Relaxed structures from a DFT study of interstitial O near the interface of Al2O3 on 4H-SiC(0001)

They can include metastable forms and reference structures, such as a clean host or a free molecule. Learned potentials proposed many of the starting structures, and made any amorphous part.

A periodic cell (Al50C75H4O82Si75, charge -2), relaxed in r2SCAN:
286
Lattice="11.0974 0 0 -0.4268 11.0892 0 0.2194 0.2714 24.2736" pbc="T T T"
C 3.484 7.503 0.01
C 8.189 0.751 0.133
C 6.526 6.614 0.111
C 10.353 3.074 0.217
C 7.328 3.69 0.217
C 0.464 8.178 0.165
C 5.611 9.571 0.207
C 2.648 10.308 0.232
C 0.043 0.087 0.298
C 5.19 1.449 0.287
C 2.237 2.287 0.338
Si 4.737 6.123 0.265
C 8.684 8.874 0.282
C 1.329 5.215 0.385
C 9.475 5.944 0.437
Si 6.501 0.21 0.79
Si 8.632 2.477 0.778
Si 5.606 3.213 0.776
Si 1.776 6.993 0.799
Si 6.893 8.355 0.785
Si 0.934 9.88 0.819
Si 3.486 0.927 0.856
Si 0.479 1.822 0.875
Si 7.734 5.4 0.871
Si 3.941 9.136 0.906
Si 9.012 10.648 0.882
Si 2.691 4.022 0.957
Si 9.94 7.67 0.97
Si 10.735 4.714 1.056
O 4.26 6.133 1.806
C 6.473 0.256 2.73
C 8.614 2.486 2.729
C 5.599 3.243 2.725
C 6.91 8.386 2.736
C 3.477 1.009 2.768
C 0.503 1.776 2.783
C 2.648 3.999 2.84
C 7.737 5.434 2.785
C 1.787 6.941 2.772
C 9.898 7.672 2.841
C 3.92 9.123 2.805
C 0.91 9.891 2.759
C 9.02 10.628 2.784
C 10.739 4.714 2.893
C 4.761 6.192 3.12
Si 6.895 1.991 3.345
Si 1.77 0.519 3.391
Si 9.88 1.268 3.393
Si 3.916 2.736 3.408
Si 9.014 4.202 3.424
Si 8.173 7.165 3.411
Si 2.197 8.659 3.41
Si 10.311 9.409 3.414
Si 7.319 10.122 3.383
Si 4.339 10.866 3.388
Si 0.934 3.477 3.453
Si 6.066 4.918 3.47
Si 3.014 5.71 3.547
Si 0.085 6.457 3.452
Si 5.218 7.955 3.49
C 1.764 0.522 5.303
C 9.873 1.27 5.305
C 6.883 1.999 5.276
C 3.904 2.745 5.319
C 0.917 3.475 5.344
C 9.013 4.216 5.325
C 0.061 6.446 5.346
C 8.162 7.176 5.321
C 2.193 8.653 5.325
C 10.303 9.406 5.316
C 7.311 10.126 5.298
C 4.324 10.874 5.3
C 6.04 4.95 5.357
C 3.005 5.696 5.418
C 5.191 7.934 5.373
Si 6.458 0.272 5.913
Si 3.47 1.016 5.924
Si 0.484 1.748 5.936
Si 8.582 2.492 5.927
Si 5.614 3.226 5.942
Si 10.727 4.713 5.947
Si 9.871 7.681 5.939
Si 0.913 9.888 5.936
Si 9.016 10.632 5.924
Si 2.615 3.964 5.976
Si 7.743 5.453 5.957
Si 4.746 6.193 5.971
Si 1.751 6.941 5.989
Si 6.894 8.415 5.964
Si 3.897 9.159 5.954
C 6.447 0.273 7.809
C 3.465 1.018 7.819
C 0.483 1.751 7.83
C 8.573 2.496 7.826
C 5.611 3.239 7.833
C 10.722 4.714 7.839
C 7.744 5.464 7.841
C 9.869 7.685 7.826
C 6.884 8.414 7.85
C 0.909 9.884 7.832
C 9.01 10.635 7.819
C 2.617 3.967 7.859
C 4.752 6.197 7.859
C 1.756 6.935 7.871
C 3.89 9.156 7.851
Si 8.143 0.766 8.448
Si 5.176 1.513 8.441
Si 10.286 2.979 8.446
Si 10.724 11.111 8.45
Si 2.192 2.245 8.466
Si 7.313 3.752 8.478
Si 4.329 4.467 8.471
Si 1.331 5.2 8.481
Si 9.446 5.967 8.469
Si 6.465 6.686 8.49
Si 3.467 7.43 8.486
Si 0.472 8.161 8.479
Si 8.586 8.912 8.468
Si 5.601 9.643 8.481
Si 2.609 10.391 8.47
C 8.119 0.763 10.345
C 5.172 1.53 10.312
C 10.269 2.969 10.331
C 9.456 5.986 10.343
C 8.576 8.921 10.347
C 10.724 11.099 10.339
C 2.193 2.256 10.376
C 7.315 3.776 10.4
C 4.324 4.467 10.365
C 1.325 5.187 10.385
C 6.465 6.684 10.377
C 3.456 7.426 10.385
C 0.478 8.148 10.374
C 5.588 9.641 10.39
C 2.606 10.402 10.373
Si 0.47 1.744 10.922
Si 8.552 2.482 10.915
Si 8.995 10.64 10.937
Si 6.406 0.284 10.995
Si 3.483 1.041 10.97
Si 5.61 3.243 10.956
Si 2.617 3.981 10.968
Si 10.687 4.708 10.963
Si 4.76 6.198 10.978
Si 1.748 6.903 10.989
Si 9.855 7.707 10.998
Si 6.874 8.408 11.025
Si 3.879 9.152 10.984
Si 0.905 9.867 10.975
Si 7.786 5.523 11.064
H 0.488 1.708 12.397
O 10.571 4.649 12.545
H 4.724 6.167 12.47
O 6.189 0.366 12.627
O 3.616 1.127 12.64
O 8.428 2.411 12.572
O 5.575 3.166 12.625
O 2.748 4 12.645
O 9.739 7.888 12.65
O 6.907 8.278 12.623
O 3.769 9.253 12.631
O 0.893 9.677 12.618
O 9.061 10.729 12.571
O 8.007 5.689 12.696
O 1.824 6.857 12.651
Al 4.261 10.833 13.509
Al 3.939 2.86 13.602
Al 8.101 7.437 13.609
Al 9.323 4.137 13.681
Al 2.005 8.492 13.702
Al 10.162 9.425 13.741
Al 9.557 1.058 13.772
Al 6.882 2.329 13.753
Al 2.553 5.444 13.936
O 10.303 2.643 14.163
O 10.508 11.139 14.402
O 7.95 1.024 14.62
O 5.075 1.891 14.645
O 7.704 3.766 14.575
O 2.711 10.171 14.59
O 3.904 4.384 14.738
O 2.899 7.11 14.72
O 8.686 8.903 14.657
O 2.055 1.77 14.811
O 0.459 8.707 14.784
O 1.237 4.614 14.937
Al 1.133 11.128 14.851
O 9.719 5.275 15.049
Al 0.7 2.869 15.053
O 5.189 10.404 15.103
O 7.55 6.837 15.262
Al 7.823 5.14 15.728
Al 6.667 11.181 15.803
Al 0.105 5.565 15.945
Al 3.86 9.626 16.067
Al 4.69 1.423 16.294
Al 8.094 8.401 16.285
Al 4.41 4.423 16.429
Al 2.904 7.212 16.484
O 11.021 2.457 16.642
Al 0.405 8.631 16.621
O 0.631 10.707 16.574
O 6.199 4.37 16.692
O 1.031 6.895 16.651
O 4.567 8.052 16.796
O 2.334 8.91 16.836
O 6.349 1.378 16.871
O 7.392 10.054 16.924
O 3.472 11.123 16.99
O 9.713 8.466 17.132
O 4.02 2.818 17.174
O 3.257 5.582 17.235
O 8.748 5.079 17.293
Al 0.276 0.97 17.5
Al 6.844 2.934 17.626
O 0.234 4.787 17.582
Al 9.932 3.629 17.681
O 7.212 7.527 17.8
O 8.511 2.552 17.873
Al 1.948 10.486 17.854
O 1.868 1.135 18.328
Al 1.789 5.314 18.308
Al 8.52 6.459 18.38
Al 5.419 7.827 18.38
O 10.129 0.279 18.487
Al 3.222 2.212 18.646
O 0.615 9.037 18.569
Al 7.175 10.333 18.721
Al 9.964 8.935 18.953
O 5.588 9.597 18.962
O 2.255 3.691 19.088
O 10.38 2.914 19.278
O 6.212 3.389 19.299
Al 9.171 1.511 19.377
O 9.8 7.169 19.369
O 2.624 10.067 19.401
O 7.389 0.862 19.529
O 4.581 1.173 19.463
O 5.495 6.27 19.476
O 1.624 6.507 19.617
O 3.763 7.935 19.587
O 8.356 9.412 19.637
Al 1.981 8.372 19.7
O 8.195 5.394 19.766
Al 4.248 10.445 19.779
Al 0.8 3.21 20.012
Al 6.545 4.988 19.969
Al 5.98 1.974 20.375
Al 4.415 6.906 20.817
O 1.222 1.824 20.913
Al 9.42 6.224 20.901
O 9.628 1.029 21.125
O 0.616 4.483 21.144
O 10.431 9.638 21.089
O 4.272 2.664 21.412
Al 1.462 6.103 21.428
Al 8.59 9.227 21.447
Al 0.278 0.326 21.517
O 1.704 8.415 21.511
O 3.38 5.626 21.557
O 8.274 7.415 21.586
O 4.361 10.357 21.557
O 5.696 7.805 21.722
Al 2.755 1.621 21.809
O 7.192 2.276 21.788
O 6.506 5.077 21.778
O 10.875 6.821 21.784
O 1.754 11.06 21.905
O 9.232 4.656 22.05
O 7.203 10.283 21.97
Al 8.319 0.855 22.36
Al 6.913 6.766 22.434
Al 0.039 8.479 22.436
Al 7.669 3.886 22.532
Al 3.827 4.091 22.478
Al 5.607 9.487 22.507
Al 2.774 9.784 22.51
Al 10.874 4.288 22.728
O 3.704 8.351 22.972
O 2.541 2.8 23.129
O 9.348 9.072 23.147
O 11.043 0.52 23.191
O 1.273 5.317 23.223
H 5.391 1.709 23.463
H 9.743 6.277 23.623
C 4.518 4.6 24.241

A periodic cell (Al50C75H4O82Si75, charge -2), relaxed in r2SCAN:
286
Lattice="11.0974 0 0 -0.4268 11.0892 0 0.2194 0.2714 24.2736" pbc="T T T"
C 1.28 5.141 0.043
C 3.502 7.542 0.02
C 8.177 0.754 0.132
C 0.433 8.222 0.091
C 10.319 3.044 0.181
C 7.302 3.703 0.239
C 4.292 4.433 0.167
C 6.488 6.642 0.173
C 5.596 9.589 0.233
C 2.629 10.348 0.205
C 0.044 0.084 0.317
C 5.177 1.478 0.302
Si 1.739 6.967 0.261
C 8.687 8.89 0.267
C 2.243 2.307 0.368
C 9.453 5.961 0.395
Si 4.739 6.187 0.708
Si 6.487 0.223 0.798
Si 8.608 2.476 0.779
Si 5.593 3.23 0.837
Si 6.897 8.381 0.792
Si 0.937 9.887 0.817
Si 3.477 0.95 0.877
Si 0.471 1.826 0.862
Si 10.726 4.729 0.941
Si 7.727 5.425 0.869
Si 9.938 7.67 0.944
Si 3.895 9.184 0.91
Si 9.006 10.655 0.885
Si 2.631 4.059 0.955
O 2.024 6.517 1.789
C 6.471 0.267 2.737
C 8.61 2.49 2.725
C 4.735 6.202 2.706
C 6.912 8.4 2.731
C 3.473 1.008 2.78
C 0.498 1.786 2.775
C 5.599 3.236 2.752
C 2.622 4.011 2.836
C 10.753 4.73 2.82
C 7.739 5.446 2.772
C 9.906 7.672 2.826
C 3.898 9.145 2.8
C 0.908 9.89 2.758
C 9.016 10.63 2.786
C 1.78 6.933 3.113
Si 1.762 0.527 3.39
Si 9.878 1.272 3.389
Si 6.894 1.997 3.359
Si 3.902 2.738 3.4
Si 0.924 3.492 3.444
Si 9.019 4.21 3.393
Si 6.023 4.969 3.372
Si 8.172 7.176 3.394
Si 5.191 7.907 3.373
Si 10.309 9.408 3.414
Si 7.312 10.128 3.385
Si 4.34 10.874 3.397
Si 3.101 5.693 3.539
Si 0.031 6.438 3.53
Si 2.201 8.71 3.473
C 1.761 0.522 5.303
C 9.876 1.27 5.301
C 6.888 2 5.28
C 3.903 2.735 5.309
C 0.919 3.487 5.339
C 9.023 4.216 5.303
C 6.034 4.964 5.29
C 8.169 7.181 5.304
C 5.182 7.908 5.299
C 10.304 9.403 5.318
C 7.31 10.128 5.296
C 4.329 10.871 5.303
C 3.086 5.678 5.409
C 0.046 6.435 5.395
C 2.192 8.667 5.361
Si 6.461 0.274 5.915
Si 3.472 1.01 5.922
Si 0.485 1.754 5.935
Si 8.587 2.494 5.921
Si 5.615 3.237 5.913
Si 7.742 5.454 5.92
Si 6.885 8.408 5.93
Si 3.91 9.149 5.944
Si 9.017 10.632 5.923
Si 2.633 3.959 5.968
Si 10.722 4.704 5.966
Si 4.78 6.192 5.968
Si 1.778 6.924 5.977
Si 9.865 7.683 5.955
Si 0.908 9.894 5.953
C 6.451 0.272 7.81
C 3.468 1.015 7.816
C 0.484 1.75 7.83
C 8.577 2.498 7.822
C 5.614 3.245 7.812
C 10.721 4.706 7.85
C 7.744 5.462 7.815
C 9.866 7.687 7.834
C 6.881 8.411 7.829
C 3.9 9.15 7.843
C 0.91 9.883 7.84
C 9.012 10.636 7.818
C 2.621 3.965 7.852
C 4.768 6.199 7.856
C 1.768 6.925 7.861
Si 8.145 0.767 8.447
Si 5.18 1.516 8.432
Si 2.195 2.244 8.463
Si 10.287 2.974 8.455
Si 7.314 3.754 8.464
Si 4.334 4.468 8.461
Si 1.336 5.195 8.479
Si 9.444 5.963 8.463
Si 6.474 6.685 8.483
Si 3.477 7.426 8.482
Si 0.477 8.154 8.475
Si 8.582 8.913 8.465
Si 5.605 9.64 8.478
Si 2.615 10.387 8.468
Si 10.725 11.11 8.456
C 8.121 0.762 10.345
C 5.175 1.53 10.305
C 10.27 2.965 10.341
C 9.455 5.982 10.337
C 8.575 8.922 10.346
C 10.727 11.095 10.344
C 2.198 2.255 10.371
C 7.315 3.777 10.387
C 4.327 4.466 10.357
C 1.329 5.184 10.382
C 6.473 6.683 10.373
C 3.461 7.424 10.383
C 0.482 8.139 10.369
C 5.591 9.637 10.389
C 2.609 10.398 10.374
Si 0.476 1.74 10.925
Si 8.548 2.483 10.915
Si 8.996 10.641 10.941
Si 6.407 0.281 10.994
Si 3.488 1.04 10.966
Si 5.612 3.243 10.953
Si 2.621 3.98 10.965
Si 10.691 4.709 10.961
Si 4.766 6.196 10.972
Si 1.753 6.899 10.989
Si 9.856 7.704 10.995
Si 6.877 8.405 11.026
Si 3.882 9.149 10.987
Si 0.906 9.856 10.977
Si 7.789 5.518 11.061
H 0.514 1.7 12.398
O 10.578 4.672 12.544
H 4.731 6.164 12.464
O 6.185 0.354 12.625
O 3.622 1.125 12.636
O 8.405 2.425 12.568
O 5.573 3.169 12.62
O 2.748 4.002 12.642
O 9.741 7.885 12.649
O 6.911 8.269 12.625
O 3.766 9.253 12.636
O 0.883 9.645 12.619
O 9.064 10.732 12.575
O 8.017 5.673 12.696
O 1.832 6.853 12.651
Al 4.255 10.834 13.505
Al 3.926 2.859 13.609
Al 8.112 7.441 13.612
Al 9.316 4.152 13.666
Al 1.994 8.496 13.715
Al 9.566 1.052 13.777
Al 6.882 2.346 13.758
Al 10.185 9.422 13.751
Al 2.557 5.454 13.931
O 10.308 2.648 14.112
O 10.535 11.142 14.396
O 7.957 1.028 14.624
O 5.091 1.914 14.645
O 7.713 3.771 14.589
O 2.698 10.189 14.598
O 3.912 4.399 14.733
O 2.886 7.119 14.728
O 8.697 8.907 14.661
O 2.086 1.811 14.784
O 0.455 8.687 14.816
O 1.242 4.624 14.934
Al 1.142 11.177 14.903
Al 0.7 2.878 15.008
O 9.731 5.263 15.06
O 5.172 10.435 15.121
O 7.569 6.835 15.265
Al 7.84 5.142 15.746
Al 6.675 11.183 15.807
Al 0.114 5.557 15.957
Al 3.842 9.652 16.082
Al 4.709 1.427 16.286
Al 8.107 8.4 16.292
Al 4.428 4.435 16.421
Al 2.918 7.227 16.487
O 11.001 2.426 16.566
O 0.636 10.791 16.619
O 6.215 4.373 16.703
O 1.049 6.869 16.71
Al 0.407 8.616 16.656
O 4.561 8.071 16.796
O 2.319 8.925 16.833
O 6.363 1.385 16.88
O 7.392 10.048 16.925
O 3.451 11.158 17.002
O 4.034 2.826 17.161
O 3.279 5.594 17.23
O 9.719 8.46 17.152
O 8.775 5.08 17.311
Al 0.249 1.04 17.609
Al 6.847 2.938 17.65
Al 9.949 3.587 17.631
O 0.251 4.743 17.591
O 7.215 7.523 17.802
O 8.515 2.558 17.937
Al 1.929 10.504 17.881
Al 1.795 5.352 18.284
O 1.862 1.167 18.44
Al 8.553 6.487 18.399
Al 5.413 7.82 18.381
O 9.696 11.213 18.504
Al 3.255 2.234 18.638
O 0.631 9.059 18.588
Al 7.158 10.3 18.727
O 5.564 9.598 18.939
Al 9.96 9.04 18.981
O 10.568 2.607 19.059
O 2.308 3.724 19.101
O 6.23 3.397 19.314
Al 9.164 1.419 19.37
O 9.805 7.222 19.409
O 2.663 10.071 19.392
O 7.392 0.829 19.536
O 4.576 1.214 19.491
O 5.484 6.247 19.456
O 1.633 6.522 19.621
O 3.763 7.918 19.59
Al 2.004 8.397 19.735
O 8.305 9.373 19.672
O 8.212 5.41 19.781
Al 4.271 10.482 19.779
Al 0.828 3.184 19.92
Al 6.56 5.001 19.977
Al 5.95 2.02 20.424
Al 4.431 6.896 20.814
O 0.294 4.529 20.861
Al 9.461 6.215 20.919
O 9.638 1.081 21.139
O 1.18 2.011 21.114
O 10.425 9.682 21.058
Al 1.379 5.947 21.334
O 4.343 2.757 21.435
Al 0.31 0.378 21.534
Al 8.555 9.183 21.465
O 4.404 10.391 21.55
O 3.368 5.644 21.593
O 5.761 7.801 21.638
O 1.76 8.553 21.557
O 8.299 7.358 21.674
Al 2.81 1.717 21.823
O 7.174 2.262 21.81
O 6.447 5.061 21.797
O 10.942 6.862 21.793
O 1.824 11.155 21.826
O 7.198 10.271 21.99
O 9.165 4.617 22.067
Al 8.302 0.839 22.361
Al 0.049 8.547 22.391
Al 6.875 6.753 22.486
Al 5.595 9.448 22.526
Al 2.827 9.843 22.474
Al 7.613 3.873 22.562
Al 10.782 4.055 22.58
Al 3.932 4.184 22.573
O 1.216 4.973 22.956
O 3.927 8.423 22.979
O 9.343 9.108 23.132
O 11.08 0.463 23.202
O 2.727 2.812 23.198
H 5.381 1.735 23.479
H 9.717 6.293 23.582

A periodic cell (Al50C75H4O82Si75), relaxed in r2SCAN:
286
Lattice="11.0974 0 0 -0.4268 11.0892 0 0.2194 0.2714 24.2736" pbc="T T T"
C 8.161 0.781 0.121
C 3.35 7.547 0.13
C 10.313 3.07 0.221
C 7.305 3.726 0.23
C 4.268 4.439 0.173
C 6.446 6.636 0.241
C 0.389 8.212 0.191
C 5.56 9.614 0.169
C 0.032 0.087 0.286
C 5.164 1.506 0.316
C 8.643 8.901 0.255
C 2.555 10.487 0.254
C 2.198 2.341 0.373
C 1.27 5.234 0.372
C 9.43 5.965 0.435
Si 4.627 6.265 0.628
Si 6.472 0.242 0.802
Si 8.601 2.498 0.799
Si 1.655 7.025 0.837
Si 6.862 8.377 0.786
Si 0.449 1.833 0.879
Si 5.608 3.255 0.87
Si 7.704 5.421 0.927
Si 3.88 9.209 0.852
Si 0.845 9.895 0.868
Si 8.98 10.665 0.853
Si 3.476 1.073 0.971
Si 2.632 4.061 0.997
Si 9.877 7.688 0.985
Si 10.692 4.729 1.052
C 4.407 6.523 2.518
O 5.23 5.394 2.588
C 6.485 0.201 2.722
C 8.634 2.465 2.737
C 6.89 8.378 2.712
C 3.833 9.247 2.739
C 3.47 1.065 2.819
C 0.507 1.789 2.776
C 5.697 3.067 2.787
C 2.658 4.035 2.844
C 7.848 5.387 2.823
C 1.64 7.004 2.753
C 9.837 7.689 2.843
C 0.89 9.926 2.765
C 9.02 10.633 2.755
C 10.765 4.711 2.883
Si 5.134 8.031 3.331
Si 1.762 0.547 3.412
Si 9.896 1.261 3.397
Si 6.951 1.883 3.381
Si 3.957 2.777 3.443
Si 9.087 4.167 3.447
Si 2.913 5.817 3.385
Si 8.145 7.148 3.424
Si 2.15 8.699 3.397
Si 10.289 9.415 3.415
Si 7.326 10.093 3.379
Si 4.331 10.912 3.399
Si 0.953 3.49 3.457
Si 6.301 4.675 3.511
Si 0.012 6.471 3.458
C 5.183 7.925 5.247
C 1.774 0.531 5.305
C 9.894 1.263 5.3
C 6.916 1.971 5.294
C 3.926 2.753 5.327
C 0.936 3.482 5.335
C 9.042 4.199 5.335
C 6.074 4.929 5.327
C 3.052 5.727 5.28
C 0.061 6.445 5.337
C 8.165 7.17 5.316
C 2.192 8.668 5.295
C 10.308 9.408 5.306
C 7.325 10.119 5.282
C 4.337 10.88 5.293
Si 6.475 0.257 5.924
Si 3.484 1.022 5.928
Si 0.5 1.756 5.941
Si 8.608 2.477 5.945
Si 2.642 3.991 5.933
Si 4.77 6.196 5.886
Si 1.772 6.946 5.941
Si 9.875 7.682 5.937
Si 6.886 8.405 5.921
Si 3.903 9.153 5.917
Si 0.918 9.896 5.932
Si 9.026 10.63 5.925
Si 5.639 3.207 5.951
Si 10.746 4.711 5.956
Si 7.772 5.446 5.959
C 6.462 0.264 7.81
C 3.483 1.021 7.813
C 0.5 1.755 7.826
C 8.595 2.49 7.831
C 5.635 3.234 7.827
C 2.639 3.984 7.82
C 10.741 4.713 7.837
C 7.764 5.458 7.829
C 4.771 6.196 7.792
C 1.776 6.93 7.826
C 9.88 7.684 7.814
C 6.884 8.408 7.811
C 3.904 9.151 7.814
C 0.924 9.884 7.818
C 9.023 10.634 7.811
Si 5.194 1.508 8.44
Si 4.349 4.473 8.44
Si 3.486 7.425 8.449
Si 8.591 8.909 8.447
Si 10.739 11.112 8.442
Si 8.156 0.761 8.45
Si 2.212 2.256 8.45
Si 10.305 2.979 8.452
Si 7.336 3.748 8.472
Si 1.353 5.204 8.463
Si 9.465 5.965 8.461
Si 6.478 6.681 8.459
Si 0.491 8.158 8.457
Si 5.61 9.634 8.467
Si 2.626 10.39 8.456
C 8.131 0.761 10.345
C 5.192 1.529 10.31
C 10.288 2.969 10.336
C 4.345 4.47 10.337
C 9.476 5.984 10.329
C 6.482 6.679 10.349
C 8.586 8.918 10.326
C 10.74 11.099 10.326
C 2.215 2.263 10.362
C 7.339 3.776 10.384
C 1.348 5.189 10.367
C 3.473 7.422 10.352
C 0.498 8.146 10.352
C 5.597 9.631 10.373
C 2.624 10.405 10.363
Si 0.493 1.744 10.915
Si 8.567 2.482 10.911
Si 5.636 3.248 10.931
Si 9.008 10.638 10.918
Si 6.417 0.27 10.992
Si 3.502 1.048 10.969
Si 2.641 3.987 10.953
Si 10.712 4.713 10.955
Si 7.806 5.52 11.045
Si 4.779 6.199 10.954
Si 1.768 6.903 10.971
Si 9.873 7.707 10.974
Si 6.886 8.401 11.004
Si 3.889 9.144 10.967
Si 0.92 9.866 10.958
H 0.528 1.695 12.39
H 4.742 6.173 12.445
O 10.613 4.674 12.539
O 6.183 0.316 12.62
O 3.64 1.142 12.647
O 8.434 2.424 12.57
O 5.616 3.189 12.603
O 2.782 4.011 12.634
O 1.847 6.861 12.637
O 9.759 7.893 12.628
O 6.919 8.263 12.603
O 3.754 9.238 12.622
O 0.894 9.676 12.604
O 9.078 10.731 12.553
O 8.035 5.678 12.68
Al 4.251 10.814 13.482
Al 4.014 2.909 13.572
Al 8.13 7.43 13.571
Al 9.564 1.069 13.748
Al 9.358 4.151 13.662
Al 2.007 8.493 13.686
Al 10.17 9.449 13.7
Al 6.912 2.381 13.77
Al 2.553 5.443 13.928
O 10.324 2.648 14.129
O 10.492 11.146 14.402
O 7.963 1.042 14.615
O 5.146 1.971 14.649
O 7.744 3.787 14.599
O 8.7 8.919 14.622
O 2.713 10.158 14.606
O 3.936 4.419 14.729
O 2.87 7.108 14.738
O 0.467 8.768 14.787
O 2.042 1.722 14.873
Al 1.103 11.094 14.871
Al 0.702 2.837 15.049
O 1.265 4.584 14.962
O 9.761 5.267 15.053
O 5.151 10.468 15.14
O 7.609 6.836 15.242
Al 7.93 5.155 15.737
Al 6.678 11.198 15.783
Al 0.137 5.526 15.98
Al 3.822 9.637 16.076
Al 8.134 8.401 16.224
Al 4.734 1.412 16.257
Al 4.438 4.431 16.417
Al 2.838 7.192 16.496
O 10.944 2.424 16.622
O 0.976 6.917 16.648
Al 0.363 8.643 16.616
O 0.581 10.715 16.611
O 6.229 4.409 16.755
O 4.527 8.023 16.824
O 6.393 1.401 16.901
O 2.312 8.915 16.873
O 7.361 10.033 16.899
O 3.467 11.15 17.027
O 4.046 2.813 17.136
O 9.688 8.476 17.154
O 8.877 5.09 17.32
O 3.25 5.564 17.273
Al 0.217 0.981 17.556
O 0.335 4.731 17.635
Al 6.837 2.973 17.698
Al 10.024 3.599 17.744
O 7.274 7.463 17.718
Al 1.909 10.495 17.853
O 8.517 2.65 18.079
Al 5.612 7.801 18.216
O 1.831 1.158 18.358
Al 1.863 5.208 18.413
Al 8.628 6.499 18.365
O 9.644 11.249 18.538
Al 3.267 2.164 18.58
O 0.558 9.094 18.6
Al 7.105 10.34 18.679
O 5.522 9.517 18.871
Al 9.877 9.099 18.979
O 10.618 2.641 19.222
O 2.368 3.601 19.209
Al 9.133 1.489 19.394
O 6.15 3.487 19.36
O 9.803 7.263 19.429
O 2.642 10.096 19.381
O 7.356 0.839 19.549
O 4.591 1.229 19.464
O 5.348 6.488 19.533
O 8.16 9.318 19.606
Al 4.285 10.508 19.649
O 1.67 6.469 19.686
O 8.12 5.523 19.767
Al 1.759 8.443 19.799
Al 6.457 5.14 19.959
Al 0.994 2.869 20.102
Al 5.906 2.073 20.455
O 3.394 8.195 20.501
Al 9.407 6.301 20.929
O 10.174 9.728 20.94
O 1.493 1.398 21.032
Al 4.379 6.943 21.061
O 9.599 1.192 21.195
O 0.653 4.206 21.18
Al 1.476 5.84 21.433
Al 8.491 9.2 21.404
O 4.508 10.374 21.416
Al 11.133 0.287 21.477
O 1.329 9.096 21.471
O 4.404 2.59 21.596
O 3.398 5.511 21.609
O 10.991 6.859 21.742
O 8.242 7.411 21.704
O 7.186 2.352 21.798
O 6.433 5.155 21.795
O 5.68 7.892 21.896
O 9.229 4.701 22.023
Al 2.983 9.417 21.951
O 7.249 10.38 21.958
Al 2.962 1.485 22.11
Al 8.247 0.958 22.38
Al 7.641 3.966 22.535
Al -0.028 8.543 22.517
Al 5.732 9.626 22.476
Al 3.923 4.093 22.616
Al 6.859 6.795 22.582
Al 10.827 4.209 22.733
O 3.373 8.095 23.009
O 2.715 11.001 22.999
O 0.352 0.352 23.133
O 9.336 9.151 23.11
O 2.58 2.846 23.17
O 1.211 5.264 23.216
H 5.363 1.764 23.495
H 9.706 6.282 23.621
